First-principles data

Within BLYP, trigonal H6NaRb2Rh (P-3m1) is found to have an elastic constant C44 of 3.39 GPa, a highest zone-centre vibration of the computed cell of 1739 cm⁻¹, a Poisson's ratio (Hill average) of 0.237, a longitudinal speed of sound in a polycrystal of 2.864 km/s, a transverse speed of sound in a polycrystal of 1.682 km/s and an elastic Debye temperature of 206.4 K.

Within DFT (PBEsol), LiCu2SbS4 (I-4) is found to have an elastic constant C44 of 31.94 GPa, a Poisson's ratio (Hill average) of 0.328, a longitudinal speed of sound in a polycrystal of 4.702 km/s, a transverse speed of sound in a polycrystal of 2.378 km/s and an elastic Debye temperature of 294.8 K.

rhombohedral Al7As5Bi3In (R3m) was studied in PET-OMat-S+D3(BJ) (machine-learned potential), where its elastic constant C44 equals 25.05 GPa, its Poisson's ratio (Hill average) equals 0.287, its longitudinal speed of sound in a polycrystal equals 4.304 km/s, its transverse speed of sound in a polycrystal equals 2.350 km/s and its elastic Debye temperature equals 260.9 K.

trigonal AlC2W2Zr3 (P3m1) was studied in SevenNet-0 (machine-learned potential), where its elastic constant C44 equals 49.56 GPa, its Poisson's ratio (Hill average) equals 0.360, its longitudinal speed of sound in a polycrystal equals 5.129 km/s, its transverse speed of sound in a polycrystal equals 2.398 km/s and its elastic Debye temperature equals 316.4 K.

Pb4MgS3Se2 (I4mm) was studied in PET-OMAD-S (machine-learned potential), where its elastic constant C44 equals 5.71 GPa and its Poisson's ratio (Hill average) equals 0.327.

Within DFT (PBEsol), Cs2ZnPbCl6 (Fm-3m) is found to have an elastic constant C44 of 10.33 GPa, a Poisson's ratio (Hill average) of 0.326, a longitudinal speed of sound in a polycrystal of 3.421 km/s, a transverse speed of sound in a polycrystal of 1.739 km/s and an elastic Debye temperature of 188.5 K.

Within PET-MAD-S 1.6 (machine-learned potential), tetragonal BeGeN2 (I-42d) is found to have an elastic constant C44 of 208.1 GPa, a Poisson's ratio (Hill average) of 0.197, a longitudinal speed of sound in a polycrystal of 9.054 km/s, a transverse speed of sound in a polycrystal of 5.560 km/s and an elastic Debye temperature of 872.7 K.

Within PET-OMat-S (machine-learned potential), tetragonal La2O4Zn (I4/mmm) is found to have an elastic constant C44 of 32.60 GPa, a Poisson's ratio (Hill average) of 0.321, a longitudinal speed of sound in a polycrystal of 5.380 km/s, a transverse speed of sound in a polycrystal of 2.762 km/s and an elastic Debye temperature of 374.3 K.

Zn2SiO4 (P-3m1) was studied in PET-OMAD-S (machine-learned potential), where its elastic constant C44 equals 50.04 GPa, its Poisson's ratio (Hill average) equals 0.397, its longitudinal speed of sound in a polycrystal equals 5.974 km/s, its transverse speed of sound in a polycrystal equals 2.465 km/s and its elastic Debye temperature equals 377.7 K. In the lab, Zn2SiO4 (willemite, R-3) shows a Debye temperature of 815 K (298 K, calorimetric, effective value from room-temperature heat capacity).

Within MACE-MPA-0 (machine-learned potential), tetragonal Al3Co2Ir (P4/mmm) is found to have an elastic constant C44 of 131.0 GPa, a Poisson's ratio (Hill average) of 0.268, a longitudinal speed of sound in a polycrystal of 6.441 km/s, a transverse speed of sound in a polycrystal of 3.627 km/s and an elastic Debye temperature of 520.1 K.

trigonal Cd6Hg2Se5Te3 (P3m1) was studied in DFT (PBEsol), where its elastic constant C44 equals 11.75 GPa, its Poisson's ratio (Hill average) equals 0.366, its longitudinal speed of sound in a polycrystal equals 3.213 km/s, its transverse speed of sound in a polycrystal equals 1.478 km/s and its elastic Debye temperature equals 158.7 K.

rhombohedral CaSScSe (R3m) was studied in PET-MAD-S 1.6 (machine-learned potential), where its elastic constant C44 equals 59.96 GPa, its Poisson's ratio (Hill average) equals 0.242, its longitudinal speed of sound in a polycrystal equals 5.919 km/s, its transverse speed of sound in a polycrystal equals 3.451 km/s and its elastic Debye temperature equals 410.5 K.

tetragonal CuPt2Zn (I4/mmm) was studied in PET-OMAD-S (machine-learned potential), where its elastic constant C44 equals 90.62 GPa, its Poisson's ratio (Hill average) equals 0.355, its longitudinal speed of sound in a polycrystal equals 4.188 km/s, its transverse speed of sound in a polycrystal equals 1.986 km/s and its elastic Debye temperature equals 278.9 K.

Within PET-OMat-S (machine-learned potential), hexagonal Ag2B (P6_3/mmc) is found to have an elastic constant C44 of 47.49 GPa, a Poisson's ratio (Hill average) of 0.337, a longitudinal speed of sound in a polycrystal of 4.101 km/s, a transverse speed of sound in a polycrystal of 2.034 km/s and an elastic Debye temperature of 279.1 K.

tetragonal Ir2LaTa2 (I4/mmm) was studied in PET-MAD-S 1.6 (machine-learned potential), where its elastic constant C44 equals 33.72 GPa, its Poisson's ratio (Hill average) equals 0.322, its longitudinal speed of sound in a polycrystal equals 3.305 km/s, its transverse speed of sound in a polycrystal equals 1.694 km/s and its elastic Debye temperature equals 204.2 K.

Within PET-OMAD-S (machine-learned potential), AuMgCu2 (P4/mmm) is found to have an elastic constant C44 of 65.60 GPa, a Poisson's ratio (Hill average) of 0.321, a longitudinal speed of sound in a polycrystal of 4.227 km/s, a transverse speed of sound in a polycrystal of 2.171 km/s and an elastic Debye temperature of 299.7 K.